DFT results

At the r²SCAN level, an O atom (bonded to 1 In, 1 Ga and 2 Zn; to 1 In, 1 Ga and 1 Zn without the defect; 3.73 Å from the defect) at an O vacancy holding one H (charge -1; as H on metal; the missing O was bonded to 1 In, 1 Ga and 1 Zn; nearest metals In at 1.8 Å, Zn at 1.9 Å, Ga at 2.1 Å, In at 2.7 Å and In at 3.5 Å) in non-crystalline InGaZnO4 (remark: not checked against measurements; a learned potential made the glass; it may ionize in a larger cell; metals trap two of the electrons, and in HSE06 such forms are almost never as stable as charge +1; without the cell's charged background, about 0.2 eV higher per unit of positive charge; with the core hole its sign may differ) shows an initial-state chemical shift of the O 1s binding energy from its mean in the defect-free film of 0.26 eV and an initial-state O 1s core-level shift (CLS) from the same atom's binding energy in the pristine structure of -0.01 eV.